Formula, Space group, Theory, Result
Ge1 Nb1 Ru1, "Pnma, #62", r2SCAN meta-GGA, field gradient Vzz (Nb) 4.88 ×10²¹ V/m²; field gradient's asymmetry (Nb) 0.51; quadrupole coupling size (Nb) 37.7 MHz; highest NQR line (Nb) 6.16 MHz; field gradient Vzz (Ru) 2.08 ×10²¹ V/m²; field gradient's asymmetry (Ru) 0.67
Ce2 F1 H1 Te2, "P6̄m2, #187", r2SCAN meta-GGA, net magnetic moment 0.33 μB/atom
Nb7 Te6, "P1̄, #2", r2SCAN meta-GGA, mean Bader basin volume (Nb) 16.5 Å³; mean Bader basin volume (Te) 32.4 Å³
Au1 Hf1 Pt1, "P4/mmm, #123", r2SCAN meta-GGA, colour CIELAB (L*) 69; colour CIELAB (a*) -1; colour CIELAB (b*) -8; colour CIELAB (C*) 8
B1 Bi1 O4 Sr1, "C2/m, #12", r2SCAN meta-GGA, nearest neighbours (B–O) 1.37 Å; nearest neighbours (Bi–O) 2.03 Å; nearest neighbours (Sr–O) 2.65 Å
B1 Li2 Pt3, "P4₃32, #212", r2SCAN meta-GGA, "electrons per atom (filled shells, Pt 5d) 9.0; band centre from the Fermi level (filled shells, Pt 5d) -3.17 eV; electrons per atom (filled shells, B 2p) 2.6; band centre from the Fermi level (filled shells, B 2p) -4.62 eV"
Ga4 La3 Rh2, "C2/m, #12", r2SCAN meta-GGA, permittivity at 633 nm (ε1) -2.3; permittivity at 633 nm (ε2) 17
Mg1 S1, "R3m, #160", r2SCAN meta-GGA, elastic constant (C11) 90.9 GPa; elastic constant (C12) 49.6 GPa; elastic constant (C13) 41.4 GPa; elastic constant (C33) 92.0 GPa; elastic constant (C44) 19.5 GPa; elastic constant (C14) -2.6 GPa